Computed values

crystal  symmetry  system  theory  remark  result
Ruddlesden-Popper Ba2ZrO4  -  (001) film at -2% biaxial strain, space group I4/mmm, the ideal Ruddlesden-Popper cell's axes a ≤ b  r2SCAN+rVV10  not checked against measurements  lattice parameter along the a axis 4.099 Å; lattice parameter b 4.099 Å; lattice parameter c 13.628 Å; volume per formula unit 114.47 Å³; mean angle subtended at a shared anion by adjacent octahedral cations 180.0 °
polar orthorhombic (Pca21) Hf0.5Zr0.5O2 with La on 6.25% of the cation sites, Ge on 3.12% of the cation sites and compensating vacancies on 1.56% of the O sites  -  stress-free, one quasi-random Zr15Hf14La2GeO63 cell  LDA  not checked against measurements  cell parameter a 5.224 Å; lattice constant b 5.043 Å; lattice constant c 5.066 Å
gas-phase reaction ZnH(vinyl) → Zn + C2H4  -  -  PBE0-D3(BJ)  not checked against measurements  reaction enthalpy at 298 K -29.4 kJ/mol; entropy of reaction at 298 K and 1 bar 94 J/(mol K)
PtCl(ads) on PtSi(011) (b < a < c setting) with outermost Si layer  -  -  r2SCAN+rVV10//rev-vdW-DF2  the same calculation in rev-vdW-DF2 missed its lab check  formation energy referenced to solid Pt and gas-phase HCl and H2 -0.82 eV
ZnCl2 adsorbed on α-cristobalite SiO2(101) with 4.9 × 10¹⁴ single silanols per cm²  -  molecular adsorbate, areal density 0.61 nm⁻²  r2SCAN+rVV10  this method missed its lab check  adsorption energy (negative if bound) -1.39 eV
NO on amorphous HfO2 with 6.7 OH/nm²  -  molecular adsorbate, areal density 0.84 nm⁻²  ωB97M-V//r2SCAN+rVV10  not checked against measurements; one small patch, and a learned potential made the glass  adsorption energy (negative if bound) -0.36 eV
reaction C6H6* → cyclo[CCHCHCHCHCH]* + H* on Si-terminated C54-TiSi2(111) precovered with 18.4 Si per nm²  -  in-plane cell area 1.36 nm²  harmonic transition-state theory on optB88-vdW//rev-vdW-DF2  the same calculation in rev-vdW-DF2 missed its lab check on clean surfaces' barriers; the surface itself rearranges; the layer rearranges into a lower form than its reference; an adsorbed state may be short-lived; the layer is metastable; only an estimate, as no saddle converged  base-10 logarithm of the forward reaction rate constant in s⁻¹ at 200 °C 9.2; base-10 logarithm of the forward reaction rate constant in s⁻¹ at 300 °C 10.1; base-10 logarithm of the forward reaction rate constant in s⁻¹ at 400 °C 10.8; log10 of the backward rate constant in site⁻¹ s⁻¹ at 300 °C and unit coverages -8.2
otherwise H-covered Si(001)-2×1  -  band of the wag of SiH2 bonded to C and Cl (one mode per cell) at the reacting site after the step SiH2Cl2(g) → SiH2Cl* + Cl* (at the two atoms of one dimer (bare Si and bare C)), 2.4 nm² cell  PBEsol  not checked against measurements; the product may have lower forms; rough, from few k-points  per-cell infrared absorption intensity summed over x and y in the surface plane 59 km/mol
gas-phase dissociation Ru(allyl)I → RuI + allyl  -  -  r2SCAN-D4//ωB97X-D3(BJ)  not checked against measurements  BDE(0 K) 3.21 eV
amorphous 1:1:2 indium-gallium-zinc oxide  -  O atom (bonded to 1 In, 1 Ga and 2 Zn; 3.82 Å from the defect) at an O vacancy (charge 0; the missing O was bonded to 1 In and 3 Zn; nearest metals In at 1.6 Å, Zn at 1.8 Å, Zn at 2.3 Å, Zn at 2.4 Å and Ga at 3.6 Å)  HSE06 on r2SCAN geometries  such values missed their lab check; a learned potential made the glass  ¹⁷O quadrupole coupling constant (C_Q) 2.17 MHz
tetragonal P42/nmc Hf0.75Zr0.25O2 with Sc substituting 6.25% of the cation sites and charge-compensating vacancies on 1.56% of the O sites  -  stress-free, Hf23Zr7Sc2O63 SQS supercell, one configuration  LDA  not checked against measurements  shortest lattice parameter of the pseudocubic cell 5.008 Å; intermediate pseudocubic lattice constant 5.008 Å; largest of the three pseudocubic cell lengths 5.080 Å
amorphous 3:1:2 indium-gallium-zinc oxide  -  O atom (bonded to 2 In, 1 Ga and 1 Zn; 3.12 Å from the defect) at interstitial H (charge +1; as a hydroxyl; nearest metals In at 2.6 Å, In at 2.7 Å, Ga at 2.9 Å, In at 3.0 Å and Ga at 3.1 Å)  r2SCAN  not checked against measurements; a learned potential made the glass; without the cell's charged background, about 0.2 eV higher per unit of positive charge; with the core hole its sign may differ  initial-state contribution to the O 1s binding energy shift from the average over O atoms in the defect-free film 0.65 eV; O 1s BE shift (initial state only, same atom, defective minus pristine) 0.03 eV
bare GaAs(110)  -  surface Ga atom (bonded to 3 As, and to Cl of the adsorbate; 0.2 Å below the adsorbate-free surface's top heavy atom) beside reacted SiH2Cl2 (split into ClH2Si (on As) and Cl (on Ga)), coverage 0.74 per nm²  r2SCAN ΔSCF on r2SCAN+rVV10 geometries  its lab check passed, but had no case like this; other products may be lower  Ga 2p3/2 core-level shift with respect to the substrate line 0.17 eV; initial-state component of the Ga 2p3/2 binding energy shift with respect to the substrate line -0.21 eV; final-state (screening) contribution to the Ga 2p3/2 binding energy shift from the substrate line 0.38 eV
hydroxylated rutile SnO2(110), with 4.7 terminal OH and 4.7 bridging OH per nm²  -  inhibitor layer of butanethiol (bound by BuSH + OH* → C4H9S* + H2O), A = 1.29 nm² per cell  r2SCAN+rVV10  this method missed its lab check on layers' densities and losses; this layer may not form  areal density at saturation (limit: no sites left, or further molecules bound more than 0.5 eV less strongly than the first) 3.1 molecules per nm²
Si-N bond breaking by acid hydrolysis (H3O⁺, aqueous) in the Si(CH3)3-NHSiH3 cluster model of SiCN  -  microsolvated by 3 extra waters, 1 mol/L etchant, associative route  r2SCAN-D4/SMD//B3LYP-D4  this method missed its lab check; in ωB97M-V/SMD it lies below a neighboring minimum, so is no barrier from that side  free energy of the second transition state (Si–N bond breaking) relative to the isolated reactants at 25 °C 31.1 kJ/mol
4H-carborundum  -  C vacancy neighboring a Mg substitutional on Si, hk pair with h on the C sublattice and k on the Si sublattice, net magnetic moment 0 μB when the charge is 0 and 1 μB when it is -1  HSE06  -  mass-weighted atomic displacement between the relaxed 0 and -1 charge states 1.39 amu^½ Å; maximum ionic displacement between the 0 and -1 charge states 0.14 Å
anatase titania  -  H interstitial neighboring the H interstitial, charge +2, atom: O with 1 H at 0.98 Å and 3 Ti at 2.09 to 2.20 Å, 1.0 Å from the defect  r2SCAN  -  ground-state q_Bader(O) -1.33 e; Bader charge difference Δq of O (defective minus pristine crystal) -0.17 e
tetragonal (P42/nmc) Hf0.5Zr0.5O2 with Ba on 6.25% of the cation sites and compensating vacancies on 3.12% of the O sites  -  clamped to the polar phase's (111) plane at -2% biaxial strain, in its own lowest orientation, one quasi-random Hf15Zr15Ba2O62 cell  LDA  not checked against measurements; the tetragonal cell is distorted, and is tetragonal only on average  average high-frequency dielectric constant ε∞ 5.24
SiH2F2 on the (110) surface of tungsten  -  -  rev-vdW-DF2  this method missed its lab check  adsorption energy E_ads (negative = bound) -2.27 eV; ΔEf (vs. HF(g), SiH4(g), H2(g)) -4.74 eV
clean TiN(100) surface  -  reaction MoO2Cl2 → MoO2Cl* + Cl* at a full inhibitor layer of hexafluoroacetylacetone (enol) (bound by Hhfac → C5HO2F6* + ½ H2; 2.8 per nm²), surface cell area 1.78 nm², p = 10 Pa  transition-state theory on rev-vdW-DF2//r2SCAN+rVV10  not checked against measurements; an unconfirmed saddle; with estimated vibrations  log10 of the reverse rate constant in s⁻¹ at 400 °C 11.2
hydrogenated amorphous carbon (a-C:H) with 36% H (modelled as C96H54)  -  one H2O molecule, at one cell's bottleneck, in a ring of 26 C atoms, centred 1.39 Å from the nearest atom of the undisturbed glass, closest contact H to H 1.83 Å  r2SCAN+rVV10  not checked against measurements; the glass is a bond-switching model; for the intact gas, which may also react with the glass  activation energy for permeation, from the gas phase to the top of the easiest path through the glass 1.53 eV; Ea for diffusion (highest transition state on the easiest route through the glass vs. the most stable site) 1.98 eV; ΔZPE (permeation barrier) 0.11 eV
YCuIn intermetallic  #189  relaxed using the r2SCAN functional  r2SCAN + Boltzmann transport with a constant mean free path  not checked against measurements  transverse Lorentz-force magnetoresistance Δρ/ρ (mean over three axes, B × MFP = 100 T nm) 1.2 %; transverse Lorentz-force magnetoresistance Δρ/ρ (mean over three axes, B × MFP = 1000 T nm) 33 %; longitudinal orbital magnetoresistance Δρ/ρ at Bℓ = 100 T nm, averaged over three axes 0.58 %; longitudinal orbital magnetoresistance Δρ/ρ at Bℓ = 1000 T nm, averaged over three axes 14 %
the reaction Si2H6* → 2 SiH3* on Mo(110) precovered with 8.9 Cl per nm²  -  1.12 nm² cell  harmonic transition-state theory on optB88-vdW//rev-vdW-DF2  the same calculation in rev-vdW-DF2 missed its lab check on clean surfaces' barriers; the layer rearranges into a higher form than its reference, and a lower one may exist; only an estimate, as no saddle converged  log10 of the backward rate constant in site⁻¹ s⁻¹ at 300 °C and unit coverages 6.9; log10 of the reactive uptake coefficient at 300 °C, excluding site blocking by the layer -16.3
Y/Ce co-doped ZrO2 (12.5/6.25 cat.%, antipolar o-phase, Pbca) with 3.12% of its O sites vacant for charge balance  -  stress-free, Zr26Y4Ce2O62 SQS supercell, one configuration  r2SCAN+rVV10  the antipolar phase is strongly distorted  average Bader charge per Y atom 2.25 e; average Bader charge per Zr atom 2.68 e; average Bader charge per Ce atom 2.41 e; average Bader charge per O atom -1.35 e
CH2OH(ads) → CHOH(ads) + H(ads) on Al-terminated γ-TiAl(110)  -  -  rev-vdW-DF2  -  length of the breaking C-H bond in the transition state 1.54 Å; rigid-slab imaginary frequency at the first-order saddle point, given as a positive number 1141 1/cm; net adsorbate charge at the transition state from Bader analysis -1.63 e; zero-point energy contribution to the forward activation barrier -0.19 eV
polar orthorhombic (Pca21) ZrO2 with Y on 6.25% of the cation sites and Nb on 6.25% of the cation sites  -  stress-free, one quasi-random Zr28Y2Nb2O64 cell, single domain, axis 1 the long one and 3 along the polarization as counted from fluorite  r2SCAN  not checked against measurements  second-order elastic constant C44 83 GPa; second-order elastic constant C55 79 GPa; second-order elastic constant C66 115 GPa
perovskite KNbO3  -  (001) film at -3% biaxial strain, space group P4mm  r2SCAN+rVV10  not checked against measurements  fractional contribution of oxygen to the valence band edge 1; fraction of Nb character at the bottom of the conduction band 0.95
gas-phase DI channel e⁻ + IrFCl3 → 2e⁻ + IrFCl2⁺ + Cl  -  -  B2GP-PLYP-D3(BJ)//ωB97X-D3(BJ)  not checked against measurements; a ground state's spin is unsure  thermodynamic energy threshold E_thr at 0 K 12.09 eV
cubic boron monoarsenide  #216  H interstitial neighboring a B vacancy, energetically preferred configuration in each charge state  HSEsol  not checked against measurements  minimum principal component of the elastic dipole tensor for q = 0 (positive = expansive) -0.1 eV; middle principal value of the elastic dipole tensor Pij at q = 0 (positive = expands the crystal) -0.1 eV; largest principal value of the elastic dipole tensor in charge state 0 (positive for lattice expansion) 8.3 eV
the reaction N2H4* → 2 NH2* on Ir(111) precovered with 3.9 NH per nm²  -  1.03 nm² cell  harmonic transition-state theory on optB88-vdW//rev-vdW-DF2  the same calculation in rev-vdW-DF2 missed its lab check on clean surfaces' barriers; the layer has a lower arrangement that the search missed; the search may have missed a lower arrangement of the layer  base-10 logarithm of the forward reaction rate constant in s⁻¹ at 200 °C 8.6; base-10 logarithm of the forward reaction rate constant in s⁻¹ at 300 °C 9.2; base-10 logarithm of the forward reaction rate constant in s⁻¹ at 400 °C 9.7; log10 of the backward rate constant in site⁻¹ s⁻¹ at 300 °C and unit coverages 3.0
gas-phase dissociative electron attachment e⁻ + TaO(OMe) → TaO + OCH3⁻  -  -  ωB97M-V//ωB97X-D3(BJ)  not checked against measurements; spin-contaminated  thermodynamic energy threshold E_thr at 0 K 3.08 eV
gaseous MoH(CO)  -  name: carbonylhydridomolybdenum  ωB97M-V//ωB97X-D3(BJ)  not checked against measurements; a ground state's spin is unsure  adiabatic electron affinity (EA_a) 0.92 eV; anion vertical detachment energy 1.26 eV